DFT results

Calculations on CaTa$_2$O$_6$ (calcium metatantalate) [Pnma, no. 62] with r2SCAN yield a calculated smallest direct gap of 4.09 eV.